{"formula": "Ba1 Be2 N2", "sg": "I4/mcm, No. 140", "xc": "r2SCAN+rVV10", "magnetic moment [μB/atom]": 0.00}
{"formula": "Ba2Ru2HgAs2", "sg": "I4/mmm", "xc": "r2SCAN+rVV10", "magnetic moment [μB/atom]": 0.00}
{"formula": "Ag1 Sn3 Y5", "sg": "P6₃/mcm, No. 193", "xc": "r2SCAN", "magnetic moment [μB/atom]": 0.17}
{"formula": "Ag1 Ir1 La1 Sn2", "sg": "P4/nmm, No. 129", "xc": "r2SCAN", "magnetic moment [μB/atom]": 0.00}